Simulation summary

Si dangling bond back-bonded to three O atoms near the SiO₂/Si(001) interface, 3.1 angstroms inside the SiO₂ (amorphous) from interface 1 by DFT-HSE06 (remark: one site in one model; one charge is only metastable; this method missed its lab check) -> Fermi energy relative to the Si VBM at which charge states 0 and -1 are equally stable 1.52 eV, thermodynamic transition level (0/-1), energy below the conduction band minimum of Si -0.39 eV, (0/-1) charge transition level above the a-SiO₂ VBM 5.17 eV, E_C − E_t (0/-1, a-SiO₂) 2.30 eV